Simulation summary

According to ωB97M-V//ωB97X-D3(BJ), the gas-phase ligand exchange Ni(acac)2 + Al(CH3)2Cl → Ni(acac)Cl + Al(acac)(CH3)2 (acac: acetylacetonate) (remark: not checked against measurements; a ground state's spin is unsure) has an enthalpy of the activated complex at 298 K relative to the separated-reactant asymptote (triplet route, elementary step 2 of 2) of -93.7 kJ/mol.

At the ωB97M-V//ωB97X-D3(BJ) level, the gas-phase ligand exchange MoCp2Cl2 + AlH3 → MoHCpCl2 + AlH2Cp (remark: not checked against measurements) shows a 298 K enthalpy of the transition structure for elementary step 1 of 2 on the singlet PES relative to infinitely separated reactants of 83.1 kJ/mol.

At the ωB97M-V//ωB97X-D3(BJ) level, the reaction of Mo(CH$_2$CHCH$_2$)$_4$ with HCl to form Mo(CH$_2$CHCH$_2$)$_3$Cl and CH$_3$CHCH$_2$ in the gas phase (remark: this method missed its lab check on activation energies) shows a 298 K enthalpy of the transition structure for elementary step 1 of 2 on the singlet PES relative to infinitely separated reactants of 86.4 kJ/mol.

According to r2SCAN-D4//ωB97X-D3(BJ), the formation of MoO(SiClF$_2$)Cl$_2$ from MoOCl$_3$ and SiF$_2$ via gas-phase insertion (remark: the same calculation in ωB97M-V missed its lab check on activation energies) has a relative enthalpy of the transition state at 298 K, doublet path, step 2/2, versus separated reactants of -126.1 kJ/mol.

According to ωB97M-V//ωB97X-D3(BJ), the gas-phase ligand exchange Pt(CH$_3$)$_2$(cod) + SiH(CH$_3$)$_3$ → PtH(CH$_3$)(cod) + Si(CH$_3$)$_4$ (cod: 1,5-cyclooctadiene) (remark: not checked against measurements; part of the path wasn't followed, so the barrier may be higher) has a 298 K enthalpy of the transition structure for elementary step 2 of 2 on the singlet PES relative to infinitely separated reactants of 74.1 kJ/mol.

According to PBE0-D3(BJ)//ωB97X-D3(BJ), gas-phase ligand exchange between ReF$_6$ and AlI$_3$ to form ReF$_5$I and AlFI$_2$ (remark: not checked against measurements; strong spin-orbit coupling is left out) has a relative enthalpy of the transition state at 298 K, doublet path, step 1/2, versus separated reactants of 7.0 kJ/mol.

At the PW6B95-D3(BJ)//ωB97X-D3(BJ) level, the gas-phase reaction CoCp(CO)2 + Si(OCH3)(OSiH3)3 → Co(CH3O)(CO)2 + Si(OSiH3)3(cyclo[CHCHCHCHCH]) (second reactant: a molecular model of a methoxy group; surface modeled: silica) (remark: not checked against measurements; a lower saddle may exist) shows an enthalpy of the activated complex at 298 K relative to the separated-reactant asymptote (triplet route, elementary step 1 of 2) of 141.3 kJ/mol.

According to r2SCAN-D4//ωB97X-D3(BJ), the gas-phase ligand exchange TiI4 + Ga(CH3)3 → Ti(CH3)I3 + Ga(CH3)2I (remark: not checked against measurements) has a 298 K enthalpy of the transition structure for elementary step 2 of 2 on the singlet PES relative to infinitely separated reactants of 29.1 kJ/mol.